{"compound": "Ti2CN", "space_group": "I41/amd", "system": "Sb on C's site, an ordered alloy", "method": "r2SCAN", "remark": "not checked against measurements", "solution energy of Sb relative to bulk Sb and diamond [eV]": 8.72}
{"compound": "B2Nb", "space_group": "P6/mmm", "system": "Ca_Nb defect", "method": "r2SCAN", "remark": "not checked against measurements; the ideal crystal is unstable in this method", "dissolution energy of Ca with elemental bulk Ca and Nb as reference states [eV]": 0.92}
{"compound": "Na2Si2O5 in the amorphous state", "system": "one He atom, energetically preferred site in one glass model, centered 2.51 Å from the nearest atom of the unperturbed network, closest approach He–Na at 2.54 Å", "method": "r²SCAN+rVV10", "remark": "not checked against measurements; a learned potential made the glass", "dissolution energy (referenced to the free gas, negative if favorable) [eV]": -0.02, "ZPE correction to the solution energy [eV]": 0.03}
{"compound": "Al2Cu", "space_group": "I4/mcm", "system": "Bi_Cu defect, Δμi ≤ 0 and vacancy E_f ≥ 0 as the only bounds on the rich limits, no limits from other compounds", "method": "RPBE on r²SCAN geometries", "remark": "not checked against measurements", "dissolution energy of Bi from bulk Bi (Cu-rich) [eV]": 3.05, "dissolution energy of Bi from bulk Bi (Al-rich) [eV]": 2.60}
{"compound": "Ni3Si", "space_group": "Pm-3m", "system": "phosphorus trapped by the silicon vacancy, P coordination: 12 Ni, incl. E_f(V_Si) vs. elemental Si, P source: PH3, H2 released", "method": "PBEsol on rescaled r²SCAN geometries", "remark": "not checked against measurements", "solution energy E_sol excluding zero-point energy [eV]": 0.54, "solution energy including r2SCAN zero-point energy [eV]": 0.34}
{"compound": "NiSi2", "space_group": "Fm-3m", "system": "interstitial Na", "method": "RPBE on r²SCAN geometries", "remark": "not checked against measurements", "dissolution energy of Na, referenced to bulk Na [eV]": 3.19}
{"compound": "Si3Ti5", "space_group": "P63/mcm", "system": "argon trapped by the silicon vacancy, Ar coordinated by 8 Ti, vacancy formation energy included, Ar referenced to Ar gas and removed Si to elemental Si", "method": "r2SCAN", "remark": "not checked against measurements", "solution energy E_sol excluding zero-point energy [eV]": 8.15, "E_sol (with ZPE) [eV]": 8.18}
{"compound": "an extra Hf atom in amorphous TiSi", "system": "relaxed from the largest voids, mean over sites", "method": "PBEsol on r²SCAN geometries", "remark": "not checked against measurements; a learned potential made the glass", "E_sol (ref. bulk Hf) [eV]": -0.17}
{"compound": "Ag", "space_group": "Fm-3m", "system": "K_Ag defect", "method": "RPBE on r²SCAN geometries", "remark": "not checked against measurements", "dissolution energy of K, referenced to bulk K [eV]": 1.29}
{"compound": "IrSi", "space_group": "Pnma", "system": "Nb_Ir defect", "method": "optB86b-vdW on r²SCAN geometries", "remark": "not checked against measurements", "dissolution energy of Nb with elemental bulk Nb and Ir as reference states [eV]": 0.72}
{"compound": "TaSi2", "space_group": "P6222", "system": "Be on Ta's site, rich limits set by the pure elements or spontaneous vacancies, ignoring other compounds", "method": "r2SCAN", "remark": "not checked against measurements", "dissolution energy of Be from bulk Be (Ta-rich) [eV]": 3.67, "dissolution energy of Be from bulk Be (Si-rich) [eV]": 2.30}
{"compound": "MoN", "space_group": "Pnma", "system": "Zr_Mo defect, Δμi ≤ 0 and vacancy E_f ≥ 0 as the only bounds on the rich limits, no limits from other compounds", "method": "optB86b-vdW on r²SCAN geometries", "remark": "not checked against measurements; the perfect host can distort, which makes this less sure", "dissolution energy of Zr from bulk Zr (Mo-rich) [eV]": -1.88, "dissolution energy of Zr from bulk Zr (N-rich) [eV]": -2.96}